When Nb at the (11-23)[1-100] symmetric tilt grain boundary in hcp Ru (substituting on the most open Ru site, one solute atom per 0.83 nm²) is calculated with r2SCAN (remark: this method missed its lab check), the segregation energy from substitutional solution in bulk ruthenium (negative when the solute is bound) is -0.90 eV.